Computed values

Task: estimate the HSE result for β-In2Se3.
Answer: calculated direct gap Eg^dir 1.01 eV
As measured, it has a smallest direct gap of 1.16 eV (β, in the basal plane, 300 K, optical absorption).

Q: What does r²SCAN give for the (110) face of MgCrIrS4 (Imma)?
A: The surface formation energy is 0.92 J/m^2.

Task: estimate the r²SCAN result for the (110) face of Li2CuSb (F-43m).
Answer: surface formation energy 0.57 J/m^2

Task: estimate the r2SCAN+rVV10 result for PbSe2 (I4/mcm) (remark: with spin-orbit coupling).
Answer: energy above the convex hull of competing phases 31 meV per atom

Task: estimate the HSE06, on the structure from r2SCANh result for Ga3AlGeTe4 (P1).
Answer: ion-clamped dielectric constant from the HSE06 hybrid functional 9.33

Task: estimate the r²SCAN result for Dy2MgTiO6 (Pm).
Answer: modulus of rigidity 68 GPa and Young's modulus 177 GPa

Q: What does r2SCAN+U give for BiMnTiO5 (Pbam) (temperature: 300) (remark: without scattering by spins)?
A: The largest eigenvalue of κ_lat (r2SCAN+U, phonon BTE, T = 300 K) is 3.17 W/(m K), the average lattice thermal conductivity of the isotopically pure crystal at room temperature (BTE, r2SCAN+U) is 2.72 W/(m K), the lattice thermal conductivity along the a axis at room temperature from the Boltzmann transport equation with r2SCAN+U is 2.29 W/(m K), the lattice thermal conductivity along the b axis at room temperature (BTE, r2SCAN+U) is 2.68 W/(m K) and the r²SCAN+U Boltzmann transport lattice thermal conductivity κ_lat along [001] at room temperature is 3.17 W/(m K).

Task: estimate the r²SCAN result for TaMo2Si6 (I4/mmm).
Answer: V/N 13.7 Å³ per atom